First-principles data

The reaction Si3H8(g) → SiH(SiH3)2* + H* (dissociative adsorption) at two neighbouring rebonded atoms at a step's foot (bare Si and bare Si) on bare Si(001)-(2×1) surface with rebonded SB steps (4.73 nm² simulation cell) was studied in transition-state theory on RPBE//r²SCAN+rVV10 (remark: r2SCAN+rVV10 missed its lab check on barriers; other bonds change too; the steps were kept buckled, though a level form with spins is lower in some methods), where its log10 of the reaction rate per free site in s⁻¹ from the gas at 1 Torr and 600 °C equals -0.2, its log10 of the reaction rate per free site in s⁻¹ from the gas at 1 Torr and 800 °C equals 0.0 and its log10 of the reaction rate per free site in s⁻¹ from the gas at 1 Torr and 1000 °C equals 0.2.
Within transition-state theory on HSE06-D3(BJ)//r²SCAN+rVV10 with a ωB97M-V cluster correction, the etch step (*O)2GeF2 + H2O(g) → (*O)GeF2(OH) + *OH (H2O breaking the Ge-O back bond; once the site has reacted with 1 HF; Ge in place of the reacting Si atom) on single-silanol-terminated (101) surface of α-cristobalite SiO2 with a hydroxyl density of 4.9 nm⁻² (lateral cell size: 1.63 nm²) (remark: r2SCAN+rVV10 missed its lab check on barriers) is found to have a log10 of the reaction rate per free site in s⁻¹ from the gas phase at 1 Torr and 25 °C of -3.3, a log10 of the reaction rate per free site in s⁻¹ from the gas phase at 1 Torr and 250 °C of -1.5, a log10 of the reaction rate per free site in s⁻¹ from the gas phase at 1 Torr and 600 °C of -0.4, a log₁₀ of the surface reaction rate constant k (s⁻¹) from the adsorbed state at 25 °C of 1.6, a log₁₀ of the surface reaction rate constant k (s⁻¹) from the adsorbed state at 250 °C of 6.3 and a log₁₀ of the surface reaction rate constant k (s⁻¹) from the adsorbed state at 600 °C of 8.9.